Crystal; Space group; System; Theory; Transition level ε(1+/0) measured from the VBM [eV]; Transition level ε(1+/0) measured down from the CBM [eV]
MgZn2Se3; Cc; Al on Zn's site, site 4a at 0.0 0.42 0.0; HSE06; 2.75; 0.03